Simulation summary

Formula	Case	Method	Minimum H-Si bond distance at the defect in the 96-site cell with one k-point [Å]
4H-SiC	vacancy on the carbon sublattice adjacent to a hydrogen interstitial (V_{C}–H_{i}), 4H, q = 0, Cs symmetry	RPBE at r2SCAN's lattice	1.610